First-principles data

Task: estimate the r2SCAN result for Mn2HgF6 [No. 136].
Answer: largest local magnetic moment (spin contribution) 4.610 μB

Q: What does r2SCAN+rVV10 give for rhombohedral perovskite praseodymium orthoaluminate?
A: The largest local magnetic moment (spin contribution) is 1.843 μB.

Task: estimate the PBE result for BiFe2SbO6 [No. 8] (+2% biaxial strain in the (100) plane, other dimensions held).
Answer: largest local magnetic moment (spin contribution) 3.938 μB, strain energy Es 4.592 meV per atom and mean in-plane stress (negative in compression) 2.836 GPa

Task: estimate the PBEsol result for Sc2TiBiO6 [No. 146].
Answer: largest local magnetic moment (spin contribution) 0.295 μB

Q: What does PBE give for SrFe2Si9 [No. 15]?
A: The largest local magnetic moment (spin contribution) is 0.000 μB.

Task: estimate the PBE+U result for Hg2Cr2OF6 [No. 141].
Answer: largest local magnetic moment (spin contribution) 3.320 μB

Q: What does PBE give for MnRuIrSn7 [No. 42]?
A: The largest local magnetic moment (spin contribution) is 2.240 μB.

Q: What does r2SCAN give for Sr2MnOsO6 [No. 87]?
A: The largest local magnetic moment (spin contribution) is 4.180 μB.